| Crystal | Symmetry | System | Theory | Remark | Result |
|---|---|---|---|---|---|
| Ti2GaN | R3m | (11-20) surface, 5.9 Å film | HSE06 | - | DOS within ~0.2 eV of E_F 0.465 states/eV per atom |
| IrCo2Ni2Al5(110) surface | P4mm, tetragonal | 6.1 Å thick layer | HSE06 | - | DOS within ~0.2 eV of E_F 0.320 states/eV per atom; DOS spin polarization near E_F -11.42 %; largest local spin magnetic moment μ_spin 1.606 μ_B |
| Au3In(001) surface | Pmmn, orthorhombic | 20.5 Å thick layer | optB88-vdW | - | DOS within ~0.2 eV of E_F 0.304 states/eV per atom |
| TaNb2Co9 | - | film, in (0001) orientation,, approximately 12 Å thick, indexed in the ordered unit cell, with Pt on the outermost Co sites | SCAN+rVV10 | - | DOS within ~0.2 eV of E_F 0.346 states/eV per atom; DOS spin polarization near E_F -61.25 %; largest local spin magnetic moment μ_spin 0.905 μ_B |
| BaRh2In | R-3m, rhombohedral | - | vdW-DF-C09 | - | DOS within ~0.2 eV of E_F 0.779 states/eV per atom; Fermi-surface average of v_F 3.480 10⁵ m/s |
| BaCu2Al(010) surface | Pmmn, orthorhombic | 10.4 Å thick layer | PBEsol | doubtful | DOS within ~0.2 eV of E_F 0.660 states/eV per atom |
| CoCu8(001) surface | I4/mmm, tetragonal | 5.3 Å thick layer | HSE06 | doubtful | DOS within ~0.2 eV of E_F 0.331 states/eV per atom |
| Sc2C | P-3m1 | (11-20) surface, 11.5 Å film | HSEsol | - | DOS within ~0.2 eV of E_F 0.500 states/eV per atom |
| Nb4VGa3(101) surface | I4/mcm, tetragonal | 8.9 Å thick layer | HSE06 | - | DOS within ~0.2 eV of E_F 0.632 states/eV per atom |
| YZrP2 | R-3m | (10-10) surface, 11.0 Å film | r²SCAN+SOC | - | DOS within ~0.2 eV of E_F 0.489 states/eV per atom |
| Sc2As(001) surface | P4/nmm, tetragonal | 14.8 Å thick layer | PBEsol | - | DOS within ~0.2 eV of E_F 0.926 states/eV per atom |
| Co2AgAl3 | P4/mmm, tetragonal | - | r2SCAN | - | DOS within ~0.2 eV of E_F 0.493 states/eV per atom |
| Y3Rh(100) surface | Pnma, orthorhombic | 7.1 Å thick layer | PBEsol | - | DOS within ~0.2 eV of E_F 1.441 states/eV per atom |
| PtCuAl3(11-20) surface | P3m1, trigonal | 8.4 Å thick layer | r2SCAN | - | DOS within ~0.2 eV of E_F 0.263 states/eV per atom |
| NbMo | P4/nmm | - | WC | - | DOS within ~0.2 eV of E_F 0.631 states/eV per atom |
| RhAl8 | I4/mmm | (110) surface, 11.9 Å film | rev-vdW-DF2 | - | DOS within ~0.2 eV of E_F 0.519 states/eV per atom |
| NbPdTe2 | P21/c, monoclinic | freestanding sheet, layer count 1 | rev-vdW-DF2 | - | DOS within ~0.2 eV of E_F 0.523 states/eV per atom |
| ZrAsS(100) surface | Immm, orthorhombic | 7.2 Å thick layer | r2SCAN | - | DOS within ~0.2 eV of E_F 0.240 states/eV per atom |
| Mg3La3PdIn2(10-10) surface | P-62m, hexagonal | 19.8 Å thick layer | BEEF-vdW | - | DOS within ~0.2 eV of E_F 1.120 states/eV per atom |
| PtAgCu2 | P4/mmm, tetragonal | - | r2SCAN | - | DOS within ~0.2 eV of E_F 0.325 states/eV per atom; Fermi-surface average of v_F 8.429 10⁵ m/s |
| Hf2ZrCN2 | Immm | (001) surface, 9.7 Å film | r2SCAN | - | DOS within ~0.2 eV of E_F 0.446 states/eV per atom |
| Rh3Cu7(100) surface | C2/m, monoclinic | 12.9 Å thick layer | r2SCAN | doubtful | DOS within ~0.2 eV of E_F 1.005 states/eV per atom |
| Fe2PtPd(110) surface | P4/mmm, tetragonal | 3.8 Å thick layer | HISS | doubtful: the run may have ended in a false, metastable or unconverged electronic or spin state | DOS within ~0.2 eV of E_F 0.266 states/eV per atom; DOS spin polarization near E_F -44.00 %; largest local spin magnetic moment μ_spin 3.559 μ_B |
| Sc2HfCu | - | film, in (110) orientation,, approximately 9 Å thick, indexed in the ordered unit cell, with Au on the outermost Cu sites | r2SCAN | - | DOS within ~0.2 eV of E_F 1.058 states/eV per atom |
| Pd2AgSb | - | film, in (110) orientation,, approximately 9 Å thick, indexed in the ordered unit cell, with Li on the outermost Ag sites | HSE06 | doubtful | DOS within ~0.2 eV of E_F 0.304 states/eV per atom |
| Ti4TaN4(100) surface | I4/m, tetragonal | 10.0 Å thick layer | WC | - | DOS within ~0.2 eV of E_F 0.531 states/eV per atom |
| Mg6PtAg2 | P-3m1 | (10-10) surface, 8.1 Å film | r2SCAN | doubtful: the cells may differ in a second way, such as a distortion that only some of them made, so their differences needn't come from the stated change | DOS within ~0.2 eV of E_F 0.415 states/eV per atom |
| SrAuIn | Pnma | (010) surface, 4.7 Å film | PBEsol | - | DOS within ~0.2 eV of E_F 0.653 states/eV per atom |
| PtAg(10-10) surface | P-3m1, trigonal | 9.6 Å thick layer | r2SCAN | doubtful: the cells may differ in a second way, such as a distortion that only some of them made, so their differences needn't come from the stated change | DOS within ~0.2 eV of E_F 0.703 states/eV per atom |
| HfGe2(0001) surface | P6222, hexagonal | 11.6 Å thick layer | PBEsol | doubtful | DOS within ~0.2 eV of E_F 0.489 states/eV per atom |
| V5Cr4Ni | P4/mmm | (110) surface, 4.1 Å film | PBEsol | - | DOS within ~0.2 eV of E_F 1.481 states/eV per atom |
| Sc5Bi4Se(110) surface | I4/mmm, tetragonal | 11.7 Å thick layer | PBEsol | - | DOS within ~0.2 eV of E_F 0.298 states/eV per atom |